Simulation summary

According to MACE-MPA-0+D3(BJ) (machine-learned potential), Mg5SSeTe3 (space group R3m) has an average volume per atom of 29.4 Å³ per atom.